Computed values

| Formula | Space group | System | Method | Remark | Highest zone-center phonon [cm⁻¹] |
|---|---|---|---|---|---|
| ordered Sn0.25Ge0.125Si0.625 | P3m1, trigonal | +1.6% biaxial strain in the (0001) plane, other dimensions held | PET-OMat-S (machine-learned potential) | without LO-TO splitting | 435 |
| MgYZnGa | F-43m, cubic | on the lattice of MgYAuGa | HSE06 | without LO-TO splitting | 207 |